Crystal & Space group & System & Method & Remark & Result \\
\hline
N_O in amorphous In-Ga-Zn-O (In:Ga:Zn = 4:1:1) & - & O site, original bond lengths 2.07 Å (Ga) and 2.18, 2.19, 2.20 Å (In) & HISS & a learned potential made the glass; not checked against measurements, and a related check on crystals missed; one site in one model & reaction energy of filling the O vacancy (negative if favourable) (from ½N2, charge +2 when empty and -1 when filled, Fermi level at the conduction band minimum) 0.99 eV \\
single tin adatom on suspended monolayer HfS$_2$ (1T polytype) without defects & - & - & r2SCAN+rVV10 & not checked against measurements; assumes that the spin changes freely & barrier to pass through the sheet from where it lands 4.34 eV \\
amorphous Si3N4 with 4.3 NH2 and 4.3 NH per nm² & - & reaction RuO4 → RuO4* (in which the surface's Si-N bond parts), 1.16 nm² cell, gas at 10 Pa & transition-state theory on HSE06-D3(BJ)//r2SCAN+rVV10 & r2SCAN+rVV10 missed its lab check on sticking probabilities; an electron probably moves on adsorption; an unconfirmed saddle; its edge-sharing tetrahedra may be unusually reactive; its electronic state is in doubt; one patch of a glass that a learned potential made; the slab has a lower form; with estimated vibrations & Arrhenius activation energy of the reaction from the adsorbed state (250 °C) 1.36 eV; log10 of the rate constant of the reaction from the adsorbed state in s⁻¹ (250 °C) 0.7 \\
a-In$_2$O$_3$ & - & In atom (bonded to 6 O; 3.51 Å from the defect) at an O vacancy holding two H (charge 0; as two H on metals; the missing O was bonded to 4 In; nearest metals In at 2.0 Å, In at 2.1 Å, In at 2.9 Å, In at 3.2 Å and In at 3.6 Å) & LAK on r2SCAN geometries & such values missed their lab check, which had only other elements; a learned potential made the glass; the structure isn't a minimum in HSE06 & quadrupole coupling C_Q of ¹¹⁵In -190 MHz \\
CH$_3$CCCCH$_2$* + O* → CH$_3$CCCCH* + OH* on Mo(110) & - & - & rev-vdW-DF2 & this method missed its lab check & activation barrier from the separately adsorbed reactants 1.23 eV \\
hexagonal aluminum nitride (AlN) & P6$_3$mc & wurtzite phase, under uniaxial tensile stress in the [2$\bar{1}$$\bar{1}$0] direction & RPBE & not checked against measurements & engineering tensile strain at the peak stress 18.4 % \\
β-gallia & - & native gallium interstitial, N↑ − N↓ equivalent to 1 μB at q = +2 and 0 μB at q = +1 & DD-r2SCAN & one charge is never the lowest (negative U); the host also self-traps holes; such values missed their lab check & emission width at 0 K (hole capture at charge +1) 0.58 eV \\
H$_2$O$_2$ + SnH$_3$(GeH$_3$) reaction yielding H$_2$O + SnH$_3$(OGeH$_3$) in water & - & non-ionized species at 1 mol·L⁻¹ in pure water, solvent not modeled explicitly & PBE0-D3(BJ)/SMD//B3LYP-D4 & checked against only a few measurements & Gibbs energy of reaction at 25 °C -314.0 kJ/mol \\
Nb$_2$O$_5$ (amorphous) & - & reaction Nb-O + H2O → Nb-OH + H-O of one molecule with one Nb-O bond, pristine network before the molecule arrives, at one representative 2 Å bond from the attacked Nb in its NbO6 unit to the leaving O, which bridges 2 Nb at 163° & r2SCAN+rVV10 & a learned potential made the glass & Bader charge of the attacked Nb 2.87 e; Bader charge of the leaving O -1.13 e \\
Co(PF$_3$)$_2$* → Co(PF$_3$)* + PF$_3$* on Co(0001) & - & - & rev-vdW-DF2 & this method missed its lab check; a bond is so stretched that an adsorbate may be little more than its pieces; a ligand is bound by another atom than usual; the saddle is mainly another motion than the bond's breaking; further bonds break past the saddle & activation barrier from the adsorbed reactant 0.19 eV \\
manganese-doped Hf$_{0.5}$Zr$_{0.5}$O$_2$ in the polar Pca2_1 phase, Mn on 9.38% of cation sites with compensating V_O on 4.69% of O sites & - & 0 GPa, Zr$_{15}$Hf$_{14}$Mn$_3$O$_{61}$ quasirandom supercell, single configuration & r2SCAN+rVV10 & - & volume per cation site 33.40 Å³; mean polar displacement of the anions from their fluorite sites 0.239 Å; net spin moment of the cell (from a start with parallel spins) 15 μB \\
amorphous SiO$_2$ with 4.1 OH per 100 Å² of surface & - & reaction [C4H9O3P]H* + HfCp(NMe2)3 → [C4H9O3P]Hf(C5H5)(NMe2)2* + HNMe2 (HfCp(NMe2)3 = (cyclopentadienyl)tris(dimethylamido)hafnium) at a full inhibitor layer of butylphosphonic acid (bound by BuPO3H2 + OH* → PC4H10O3* + H2O; 3.4 per nm²), less one molecule per cell,, 1.45 nm² surface unit cell, gas-phase pressure of 10 Pa & transition-state theory on optB88-vdW//r2SCAN+rVV10 & not checked against measurements; an upper limit; one patch of a glass that a learned potential made; the slab has a lower form; with estimated vibrations & log10 of the net rate per site in s⁻¹, ignoring competing reactions (150 °C) 4.1; log10 of the net rate per site in s⁻¹, ignoring competing reactions (250 °C) 4.1; log10 of the net rate per site in s⁻¹, ignoring competing reactions (350 °C) 4.0 \\
H$_2$ molecule at an interstitial site in amorphous InGaZnO with an In:Ga:Zn ratio of 3:2:1 & - & relative to H$_2$ in the gas phase, Fermi level at the CBM, averaged over positions next to voids & HSE & a learned potential made the glass; not checked against measurements & formation energy (charge 0, where H2 stays whole) 0.28 eV \\
reaction ScCpCl* → Sc(Cp)* + Cl* on Al/Sc-terminated Al3Sc(111) & - & - & RPBE//rev-vdW-DF2 & the saddle has no imaginary mode on a rigid slab & activation barrier from the adsorbed reactant 0.82 eV \\
C in hcp Ru at the symmetric tilt grain boundary with boundary plane (20$\bar{2}$1) and rotation axis [1$\bar{2}$10] & - & solute coverage of one atom per 0.72 nm² & r²SCAN & only its sign was checked against measurements; the host has moments that may be an artifact & Rice-Wang change in the work of separation per solute atom (negative if embrittling) (solute at its most stable site on either fracture surface) -0.89 eV; change in the work of separation per area (solute at its most stable site on either fracture surface) -0.20 J/m² \\
gas-phase EI fragmentation Ge(SiH$_3$) + e⁻ → [SiH$_3$]⁺ + Ge + 2e⁻ & - & - & ωB97M-V//ωB97X-D3(BJ) & not checked against measurements; an atom's spin-orbit lowering may be too small & thermochemical threshold energy at 0 K 10.33 eV \\
otherwise H-covered Si(110) & - & band of the symmetric Si-H stretch of SiH2 bonded to Cl and Si (one mode per cell) at the reacting site after the step SiH2Cl2(g) → SiH2Cl* + Cl* (at two bonded surface atoms (bare Si and bare Si)), 1.3 nm² cell & GGA-PBEsol & not checked against measurements; the product may have lower forms; rough, from few k-points & infrared intensity (per cell, summed over both in-plane directions) 180 km/mol \\
aluminum arsenide (AlAs) & - & tin substitutional on arsenic, q = -1, defect density 1×10²⁰ cm⁻³, without phonon-carrier scattering & r2SCAN + T-matrix and Boltzmann transport & this method missed its lab check on dopants that give free carriers; the defect's scattering is probably a little low & lattice thermal conductivity at 300 K (free paths limited by boundaries to 20 nm) 7.18 W/(m K); lattice thermal conductivity at 300 K (free paths limited by boundaries to 100 nm) 15.4 W/(m K); lattice thermal conductivity at 300 K (free paths limited by boundaries to 1000 nm) 29.1 W/(m K) \\
reaction Ti(CH3)(Cp)* → Ti(Cp)* + CH3* on Si-terminated C49-TiSi2(021) (axes a < c < b) & - & - & RPBE//rev-vdW-DF2 & - & activation barrier from the adsorbed reactant 0.25 eV \\
orthorhombic rhodium silicide (RhSi) & Pnma & (101) surface, outer planes as cut: Si/Si/Si/Rh2 at depths of 0.0/1.1/1.6/1.8 Å, axes: 5.6 × 3.1 × 6.4 Å & r2SCAN+rVV10//rev-vdW-DF2 & not checked against measurements & surface energy (at mid-range chemical potentials) 2.65 J/m2 \\
gas-phase reaction [Zr(OMe)4]2 → 2 Zr(OMe)4 & - & - & a collision-limit estimate on r2SCAN-D4//PBE0-D3(BJ) & not checked against measurements & log10 of an upper bound on the high-pressure rate constant in s⁻¹ (200 °C) 3.2; log10 of an upper bound on the high-pressure rate constant in s⁻¹ (300 °C) 5.7; log10 of an upper bound on the high-pressure rate constant in s⁻¹ (400 °C) 7.5 \\
the gas-phase dissociation InCl2(dmp)⁺ → InCl(dmp) + Cl⁺ & - & dmp: 3-dimethylaminopropyl & ωB97M-V//ωB97X-D3(BJ) & not checked against measurements & dissociation energy at 0 K 8.87 eV \\
tetragonal dizirconium silicide (Zr$_2$Si) & I4/mcm & 0.2 at% Si above stoichiometry & RPBE + dilute-defect thermodynamics & the same calculation in r2SCAN missed its lab check on diffusion in compounds & effective activation energy at 300 °C of diffusion by the Si vacancy, formation plus migration (along c) 5.36 eV; effective activation energy at 300 °C of diffusion by the Zr vacancy, formation plus migration (along c) 4.31 eV; effective activation energy at 300 °C of diffusion by the Zr antisite-vacancy pair, formation plus migration (along c) 10.90 eV; effective activation energy at 300 °C of diffusion by the divacancy, formation plus migration (along c) 6.92 eV; effective activation energy at 300 °C of diffusion by the Si interstitial, formation plus migration (along c) 2.59 eV; effective activation energy at 300 °C of diffusion by the Zr interstitial, formation plus migration (along c) 7.31 eV \\
theta-Al2O3 & C2/m & vacancy of Al next to a vacancy of O, in its lowest form at each charge & HSE & not checked against measurements & lowest principal value of the elastic dipole (positive if it expands the crystal) (charge -1, Fermi level at the valence band top) -15.6 eV; middle principal value of the elastic dipole (positive if it expands the crystal) (charge -1, Fermi level at the valence band top) -0.2 eV; highest principal value of the elastic dipole (positive if it expands the crystal) (charge -1, Fermi level at the valence band top) 7.1 eV \\